First-principles data

1. amorphous InGaZnO4 of low density (5.24 g/cm³), H atom (neighbours Ga at 1.55 Å (which has 3 O); nearest O at 2.72 and 2.72 Å) at an O vacancy holding one H (charge -1; as H on metal; the missing O was bonded to 2 Ga and 1 Zn; nearest metals Ga at 2.0 Å, Ga at 2.2 Å, In at 2.6 Å, Zn at 2.6 Å and Ga at 3.3 Å): LAK on r²SCAN geometries (remark: such values missed their lab check, which had only other elements; a learned potential made the glass; it may ionize in a larger cell; metals trap two of the electrons, and in HSE06 such forms are almost never as stable as charge +1) ²H NMR quadrupolar coupling parameter C_Q 0.084 MHz, EFG asymmetry parameter η 0.04